Calculated properties

Crystal & Symmetry & Method & Result \\
\hline
MgZnPtO4 & Imma & r²SCAN & C$_{11}$ 233 GPa; C$_{12}$ 95.7 GPa; C$_{13}$ 119 GPa; C$_{22}$ 339 GPa; C$_{23}$ 134 GPa; C$_{33}$ 215 GPa \\
CoFe3(PO4)4 & Pm & r2SCAN+U & C$_{44}$ 57.3 GPa; C$_{55}$ 49.2 GPa; C$_{66}$ 42.5 GPa; C$_{15}$ -2.7 GPa; C$_{25}$ -0.7 GPa; C$_{35}$ -1.6 GPa \\
tetragonal PdPt$_2$Ti & P4/mmm & r²SCAN & C$_{11}$ 352 GPa; C$_{12}$ 177 GPa; C$_{13}$ 185 GPa; C$_{33}$ 350 GPa; C$_{44}$ 140 GPa; C$_{66}$ 141 GPa \\
ScHf4N4 & I4/m & r²SCAN & C$_{11}$ 388 GPa; C$_{12}$ 136 GPa; C$_{13}$ 118 GPa; C$_{33}$ 485 GPa; C$_{44}$ 131 GPa; C$_{66}$ 141 GPa \\
monoclinic PSe$_2$Te$_3$Y$_6$ & C2/m & r2SCAN+rVV10 & C$_{46}$ 23.5 GPa \\
triclinic C$_{14}$H$_{18}$CuN$_4$O$_{14}$ & P$\bar{1}$ & r2SCAN+rVV10 & C$_{24}$ 1.6 GPa; C$_{25}$ 3.7 GPa; C$_{26}$ 3.2 GPa; C$_{34}$ 12.9 GPa; C$_{35}$ 3.3 GPa; C$_{36}$ 5.8 GPa \\
monoclinic AgGa$_2$Sr$_2$ & C2/m & r²SCAN & C$_{46}$ -2.9 GPa \\
triclinic AlGaMgSeTe$_3$ & P1 & r2SCAN+rVV10 & C$_{11}$ 49.8 GPa; C$_{12}$ 22.0 GPa; C$_{13}$ 29.0 GPa; C$_{22}$ 49.3 GPa; C$_{23}$ 28.7 GPa; C$_{33}$ 47.5 GPa \\
monoclinic C$_{11}$H$_{16}$NO$_5$P & P2$_1$ & r2SCAN+rVV10 & C$_{11}$ 32.1 GPa; C$_{12}$ 24.2 GPa; C$_{13}$ 8.8 GPa; C$_{22}$ 33.4 GPa; C$_{23}$ 11.2 GPa; C$_{33}$ 18.0 GPa \\
LaSc2Ga4 & Immm & r²SCAN & C$_{11}$ 156 GPa; C$_{12}$ 44.0 GPa; C$_{13}$ 38.4 GPa; C$_{22}$ 117 GPa; C$_{23}$ 45.9 GPa; C$_{33}$ 171 GPa \\
monoclinic CrTe$_4$TiV & Cm & r²SCAN & C$_{44}$ 28.5 GPa; C$_{55}$ 25.2 GPa; C$_{66}$ 32.5 GPa; C$_{15}$ -7.1 GPa; C$_{25}$ 11.9 GPa; C$_{35}$ 8.4 GPa \\
orthorhombic AgAu$_2$In$_2$MgY$_3$ & Amm2 & r²SCAN & C$_{44}$ 41.1 GPa; C$_{55}$ 53.7 GPa; C$_{66}$ 57.0 GPa \\
Tl3AgTe2 & P21/c & r2SCAN+rVV10 & C$_{46}$ -3.8 GPa \\
SrSnO3 & P21/c & r²SCAN & C$_{44}$ 71.0 GPa; C$_{55}$ 62.2 GPa; C$_{66}$ 51.3 GPa; C$_{15}$ -19.5 GPa; C$_{25}$ 14.2 GPa; C$_{35}$ 4.4 GPa \\
tetragonal Al$_6$Au$_2$Ba$_2$Si$_3$ & I4mm & r²SCAN & C$_{11}$ 122 GPa; C$_{12}$ 47.1 GPa; C$_{13}$ 63.5 GPa; C$_{33}$ 12.7 GPa; C$_{44}$ 61.8 GPa; C$_{66}$ 44.6 GPa \\
LaZr2 & Cmcm & r²SCAN & C$_{11}$ 116 GPa; C$_{12}$ 25.6 GPa; C$_{13}$ 32.7 GPa; C$_{22}$ 84.7 GPa; C$_{23}$ 38.7 GPa; C$_{33}$ 128 GPa \\
orthorhombic AuKS$_5$ & Ibam & r²SCAN & C$_{11}$ 16.8 GPa; C$_{12}$ 8.3 GPa; C$_{13}$ 13.7 GPa; C$_{22}$ 31.5 GPa; C$_{23}$ 11.7 GPa; C$_{33}$ 34.6 GPa \\
orthorhombic Pt$_3$RhV$_2$ & Pmm2 & r²SCAN & C$_{11}$ 479 GPa; C$_{12}$ 182 GPa; C$_{13}$ 113 GPa; C$_{22}$ 355 GPa; C$_{23}$ 232 GPa; C$_{33}$ 376 GPa \\
VP3 & Imm2 & r²SCAN & C$_{11}$ 206 GPa; C$_{12}$ 36.0 GPa; C$_{13}$ 99.2 GPa; C$_{22}$ 286 GPa; C$_{23}$ 56.2 GPa; C$_{33}$ 331 GPa \\
TaRhS4 & Pmn21 & r2SCAN+rVV10 & C$_{44}$ 4.5 GPa; C$_{55}$ 15.9 GPa; C$_{66}$ 53.7 GPa \\
PdAg4Au3 & C2/m & r²SCAN & C$_{11}$ 192 GPa; C$_{12}$ 103 GPa; C$_{13}$ 97.0 GPa; C$_{22}$ 154 GPa; C$_{23}$ 126 GPa; C$_{33}$ 176 GPa \\
orthorhombic InMg$_6$Sn$_2$ & Immm & r²SCAN & C$_{44}$ 14.6 GPa; C$_{55}$ 16.4 GPa; C$_{66}$ 9.4 GPa \\
Y2Mg3Pd2 & C2/m & r²SCAN & C$_{44}$ 49.9 GPa; C$_{55}$ 33.8 GPa; C$_{66}$ 24.2 GPa; C$_{15}$ -4.5 GPa; C$_{25}$ 0.3 GPa; C$_{35}$ 7.6 GPa \\
rhombohedral Ba$_2$La$_2$O$_{12}$W$_2$Zn & R$\bar{3}$ & r²SCAN & C$_{15}$ 0.4 GPa \\